Calculated properties

| Formula | Space group | Theory | Electron effective mass [mₑ] |
|---|---|---|---|
| NaLi3Pb2O6 | #12 | DFT (r2SCAN) | 0.39 |
| Na2ZnNiF6 | #14 | r2SCAN+U | 3.80 |
| HgInAlTe4 | I-4 | r2SCAN+rVV10 | 0.18 |
| CuMnScSe3 | P21/m | DFT (r2SCAN) | 0.60 |
| AgSc(CO3)2 | #15 | DFT (r2SCAN) | 1.80 |
| XeF2 | I4/mmm | r2SCAN+rVV10 | 1.60 |
| RaSn2O2(OH)2 | #11 | r2SCAN+rVV10 | 0.83 |
| K2Te3 | Pnma | r2SCAN+rVV10 | 0.28 |